Calculated properties

Formula, Space group, Case, Theory, Remark, Result, lab value
RhW2C, P6_3/mmc, -, LDA, -, density of states N(E) averaged over approximately EF ± 0.2 eV 0.579 states/eV per atom, -
LaSF (lanthanum sulfofluoride), P-6m2, -, r²SCAN, -, calculated band gap 2.02 eV, "LaSF (tetragonal, PbFCl type, P4/nmm): optical gap 3.0 eV (diffuse reflectance)"
Sn3Cu2, P-3m1, -, rSCAN, -, average volume per atom 21.0 Å^3/atom, -
Pt2Nb, Immm, "(001) biaxial strain, ε = +0.8%", SOGGA11, -, density of states N(E) averaged over approximately EF ± 0.2 eV 0.560 states/eV per atom; ⟨vF⟩ 6.110 10⁵ m/s; strain energy Es 2.645 meV/atom; average in-plane stress (tensile positive) 3.632 GPa, -
Ca2AuZn3, R-3m, -, MACE-MPA-0 (machine-learned potential), -, lowest zone-center optical phonon frequency (negative if imaginary) 66.59 1/cm, -
InScN2, P-4m2, under uniaxial strain of -0.75% in the [001] direction, rSCAN, -, average volume per atom 15.0 Å^3/atom, -
ScRhCu2, I4/mmm, -, GGA-PBEsol, -, density of states N(E) averaged over approximately EF ± 0.2 eV 0.304 states/eV per atom; ⟨vF⟩ 4.612 10⁵ m/s; Voigt–Reuss–Hill shear modulus 66.31 GPa; E_VRH 173.9 GPa; elastic stiffness coefficient c11 211.6 GPa; elastic stiffness coefficient c12 144.5 GPa, -
Ac2SH4, R-3m, -, GGA-PBEsol, -, bulk modulus B0 70 GPa, -
ScSb3Se6, R3m, -, PET-OMat-S+D3(BJ) (machine-learned potential), without LO-TO splitting, highest phonon wavenumber at q = 0 (without LO–TO splitting) 268 1/cm, -
Al2Co3Mn, P4/mmm, -, revTPSS, -, calculated band gap 0.00 eV, -
CdSnS2, P-3m1, -, PET-MAD-S 1.6 (machine-learned potential), -, average volume per atom 22.6 Å^3/atom, -
Zn6S5Se, P31m, -, r2SCAN+D3(BJ), -, average volume per atom 19.8 Å^3/atom, -